Simulation summary

## WMo2(001) surface (space group Fmmm, orthorhombic), 19.9 Å film
DFT (r2SCAN) results
remark: doubtful: it includes the strain energy of another functional's geometry
E_surf: 3.1 J/m^2

## Hf3ZrO8 (space group I-42m, tetragonal), neutral Hf vacancy (site 2 of 2), 24-atom cell, from the pure elements
MACE-MPA-0 (machine-learned potential) results
ΔEf: 16.1 eV

## 2H-TaS2 (space group P63/mmc), sheet, 1 layer
r2SCAN+D3(BJ) results
calculated band gap Eg: 0.0 eV

## 3R-molybdenum ditelluride (space group R3m, rhombohedral)
rev-vdW-DF2 results
length of lattice vector a: 3.540 angstrom
lattice parameter c: 21.13 angstrom

## Zn3SiGe2N6 (space group C2/m, monoclinic)
DFT (PBEsol) results
remark: doubtful
ε∞ (isotropic average): 7.957
directionally averaged long-wavelength refractive index: 2.821

## hcp rhodium(10-11) surface (space group P63/mmc, hexagonal), 6.2 Å film
DFT (PBE) results
density of states N(E) averaged over approximately EF ± 0.2 eV: 1.857 states/eV per atom

## MgIn3(100) surface (space group I4/mmm, tetragonal), 11.5 Å film
DFT (PBEsol) results
remark: doubtful: it includes the strain energy of another functional's geometry
E_surf: 0.6 J/m^2

## Pb2Be2MgS5 (space group C2/m, monoclinic)
DFT (PBE) results
length of lattice vector a: 15.84 angstrom
lattice constant b: 3.651 angstrom
lattice parameter c: 10.46 angstrom
density ρ: 4.160 g/cm3
average nearest-neighbor distance: 2.292 angstrom
interaxial angle β in the conventional cell: 125.5 degrees